Computed values

At the LAK on r2SCAN geometries level, an O atom (bonded to 2 Ga and 1 Zn at 1.83 to 1.94 Å) in amorphous Ga-Zn-O with Ga:Zn = 2:1 (melt-quench model no. 6, without defects) (remark: such values missed their lab check; a learned potential made the glass) shows a ¹⁷O C_Q of 5.23 MHz.
According to LAK on r2SCAN geometries, an O atom (bonded to 4 Ga at 1.91 to 2.07 Å) in amorphous In-Ga-O with In:Ga = 1:5 (melt-quench model no. 7, without defects) (remark: such values missed their lab check; a learned potential made the glass) has a ¹⁷O C_Q of 2.87 MHz.
At the HSE06 on r2SCAN geometries level, an O atom (bonded to 2 In and 2 Ga; 2.85 Å from the defect) at an O vacancy holding two H (charge 0; as two H on metals; the missing O was bonded to 1 In and 2 Ga; nearest metals Ga at 1.9 Å, Ga at 2.0 Å, In at 2.5 Å, In at 3.1 Å and In at 3.3 Å) in amorphous In-Ga-O with In:Ga = 2:1 (remark: such values missed their lab check; a learned potential made the glass) shows a ¹⁷O C_Q of -2.66 MHz.
At the r2SCAN with semicore states level, an O atom (bonded to 3 In and 1 Zn at 2.02 to 2.29 Å) in amorphous In-Zn-O with In:Zn = 5:1 (melt-quench model no. 6, without defects) (remark: such values missed their lab check; a learned potential made the glass) shows a ¹⁷O C_Q of 3.52 MHz.
According to HSE06 on r2SCAN geometries, an O atom (bonded to 3 In and 1 Ga; 3.12 Å from the defect) at an O vacancy holding one H (charge -1; as H on metal; the missing O was bonded to 3 In and 1 Ga; nearest metals Ga at 1.8 Å, In at 2.2 Å, In at 2.4 Å, In at 2.5 Å and Ga at 3.4 Å) in amorphous mixed oxide of indium, gallium and zinc in the atomic proportions 2:1:2 (remark: such values missed their lab check; a learned potential made the glass; it may ionize in a larger cell; metals trap two of the electrons, and in HSE06 such forms are almost never as stable as charge +1) has a ¹⁷O C_Q of -2.13 MHz.
According to LAK on r2SCAN geometries, an O atom (bonded to 1 In and 2 Zn at 1.90 to 2.19 Å) in amorphous In-Zn oxide (In:Zn = 2:1) (defect-free, quenched sample 7) (remark: such values missed their lab check; a learned potential made the glass) has a ¹⁷O C_Q of -1.86 MHz.
According to LAK on r2SCAN geometries, an O atom (bonded to 3 Ga; 3.80 Å from the defect) at an O vacancy holding two H (charge +2; as one H on metal and a hydroxyl; the missing O was bonded to 1 In, 1 Ga and 1 Zn; nearest metals Ga at 2.0 Å, In at 2.2 Å, Zn at 2.2 Å, Ga at 3.2 Å and Ga at 3.8 Å) in amorphous mixed oxide of indium, gallium and zinc in the atomic proportions 1:4:1 (remark: such values missed their lab check; a learned potential made the glass) has a ¹⁷O C_Q of 4.96 MHz.
At the r2SCAN with semicore states level, an O atom (bonded to 1 Ga and 3 Zn at 1.88 to 2.08 Å) (the higher in coupling of 2 such) in amorphous Ga-Zn-O with Ga:Zn = 1:5 (melt-quench model no. 5, without defects) (remark: such values missed their lab check; a learned potential made the glass) shows a ¹⁷O C_Q of 2.28 MHz.
According to LAK on r2SCAN geometries, an O atom (bonded to 3 Ga at 1.89 to 1.94 Å) (the higher in coupling of 2 such) in amorphous Ga-Zn-O with Ga:Zn = 5:1 (melt-quench model no. 6, without defects) (remark: such values missed their lab check; a learned potential made the glass) has a ¹⁷O C_Q of 6.39 MHz.
According to HSE06 on r2SCAN geometries, an O atom (bonded to 3 Ga; 3.21 Å from the defect) at interstitial H (charge -1; as H on metal; nearest metals Zn at 1.6 Å, Ga at 1.7 Å, Ga at 3.2 Å, Ga at 3.5 Å and Zn at 3.6 Å) in amorphous In-Ga-Zn oxide (In:Ga:Zn = 2:3:1) (remark: such values missed their lab check; a learned potential made the glass; usually not the lowest form at this charge) has a ¹⁷O C_Q of 6.42 MHz.
According to HSE06 on r2SCAN geometries, an O atom (bonded to 2 In and 1 Zn; 3.83 Å from the defect) at interstitial H (charge -1; as a hydroxyl; nearest metals Zn at 2.4 Å, In at 2.6 Å, Ga at 2.6 Å, In at 2.7 Å and In at 2.9 Å) in amorphous mixed oxide of indium, gallium and zinc in the atomic proportions 3:1:1 (remark: such values missed their lab check; a learned potential made the glass; metals trap two of the electrons, and in HSE06 such forms are almost never as stable as charge +1; includes a lasting rearrangement of the glass) has a ¹⁷O C_Q of 4.42 MHz.
At the HSE06 on r2SCAN geometries level, an O atom (bonded to 2 In and 1 Ga; 3.81 Å from the defect) at an O vacancy holding two H (charge 0; as two H on metals; the missing O was bonded to 1 In, 1 Ga and 1 Zn; nearest metals Ga at 1.8 Å, Zn at 1.9 Å, In at 2.2 Å, Ga at 3.2 Å and Ga at 3.5 Å) in amorphous mixed oxide of indium, gallium and zinc in the atomic proportions 3:2:1 (remark: such values missed their lab check; a learned potential made the glass) shows a ¹⁷O C_Q of 4.84 MHz.
At the r2SCAN level, an O atom (bonded to 1 In and 2 Ga; 2.84 Å from the defect) at an O vacancy with one H 2.6 Å away (charge -1; as H on metal; the missing O was bonded to 2 In and 1 Zn; the metals nearest to the vacant site are In at 1.5 Å, In at 1.9 Å, Zn at 3.3 Å, Zn at 3.4 Å and Zn at 3.5 Å) in low-density non-crystalline InGaZnO4 (mass density 5.53 g/cm³) (remark: such values missed their lab check; a learned potential made the glass; the structure isn't a minimum in HSE06; metals trap two of the electrons, and in HSE06 such forms are almost never as stable as charge +1) shows a ¹⁷O C_Q of 5.44 MHz and an EFG asymmetry parameter η of 0.27.
At the HSE06 on r2SCAN geometries level, an O atom (bonded to 3 Ga; 3.04 Å from the defect) at an O vacancy (charge 0; the missing O was bonded to 1 In and 3 Ga; nearest metals Ga at 1.6 Å, Ga at 1.7 Å, Ga at 2.3 Å, In at 2.7 Å and Ga at 3.2 Å) in amorphous In-Ga-O with In:Ga = 1:2 (remark: such values missed their lab check; a learned potential made the glass) shows a ¹⁷O C_Q of 5.80 MHz.
According to LAK on r2SCAN geometries, an O atom (bonded to 3 Ga; 2.88 Å from the defect) at an O vacancy (charge 0; the missing O was bonded to 1 Ga and 2 Zn; nearest metals Ga at 1.4 Å, Zn at 1.5 Å, Zn at 1.8 Å, Ga at 3.3 Å and Ga at 3.4 Å) in amorphous Ga-Zn-O with Ga:Zn = 1:1 (remark: such values missed their lab check; a learned potential made the glass) has a ¹⁷O C_Q of 5.26 MHz.
At the HSE06 on r2SCAN geometries level, an O atom (bonded to 1 Ga and 2 Zn; 2.99 Å from the defect) at interstitial H (charge -1; as H on metal; nearest metals Ga at 1.6 Å, Ga at 2.4 Å, Zn at 3.0 Å, Zn at 3.2 Å and Zn at 3.3 Å) in amorphous Ga-Zn oxide (Ga:Zn = 1:2) (remark: such values missed their lab check; a learned potential made the glass; usually not the lowest form at this charge; includes a lasting rearrangement of the glass) shows a ¹⁷O C_Q of 5.21 MHz.
According to LAK on r2SCAN geometries, an O atom (bonded to 2 In, 1 Ga and 1 Zn at 1.86 to 2.38 Å) in amorphous mixed oxide of indium, gallium and zinc in the atomic proportions 1:2:1 (melt-quench model no. 6, without defects) (remark: such values missed their lab check; a learned potential made the glass) has a ¹⁷O C_Q of -3.37 MHz.
At the HSE06 on r2SCAN geometries level, an O atom (bonded to 2 Ga; to 3 Ga without the defect; 1.61 Å from the defect) at interstitial H (charge -1; as a hydroxyl; nearest metals Ga at 2.4 Å, Ga at 2.5 Å, Ga at 2.7 Å, Ga at 3.3 Å and Ga at 3.3 Å) in a-Ga2O3 (remark: such values missed their lab check; a learned potential made the glass; metals trap two of the electrons; includes a lasting rearrangement of the glass) shows a ¹⁷O C_Q of 4.95 MHz.
According to LAK on r2SCAN geometries, an O atom (bonded to 4 Zn at 1.90 to 2.09 Å) in amorphous mixed oxide of indium, gallium and zinc in the atomic proportions 1:1:4 (melt-quench model no. 5, without defects) (remark: such values missed their lab check; a learned potential made the glass) has a ¹⁷O C_Q of -2.13 MHz.
At the LAK on r2SCAN geometries level, an O atom (bonded to 1 Ga and 2 Zn at 1.80 to 1.95 Å) in amorphous mixed oxide of indium, gallium and zinc in the atomic proportions 1:3:6 (melt-quench model no. 6, without defects) (remark: such values missed their lab check; a learned potential made the glass) shows a ¹⁷O C_Q of -2.73 MHz.
At the LAK on r2SCAN geometries level, an O atom (neighbours Ga at 1.92 Å (which has 5 O), In at 2.11 Å (5 O), In at 2.23 Å (6 O), In at 2.40 Å (4 O); 2.73 Å from the defect) at an O vacancy (charge 0; the missing O was bonded to 2 In and 1 Ga; nearest metals Ga at 1.6 Å, In at 2.0 Å, In at 2.3 Å, In at 3.6 Å and In at 3.7 Å) in amorphous In-Ga-O with In:Ga = 1:1 (remark: such values missed their lab check; a learned potential made the glass) shows a ¹⁷O C_Q of -2.14 MHz and an EFG asymmetry parameter η of 0.16.
At the LAK on r2SCAN geometries level, an O atom (bonded to 4 Zn; 3.11 Å from the defect) at an O vacancy holding one H (charge +1; as H on metal; the missing O was bonded to 4 Zn; nearest metals Zn at 1.9 Å, Zn at 2.0 Å, Zn at 2.1 Å, Zn at 3.1 Å and Zn at 3.1 Å) in amorphous In-Zn-O with In:Zn = 1:5 (remark: such values missed their lab check; a learned potential made the glass) shows a ¹⁷O C_Q of 3.16 MHz.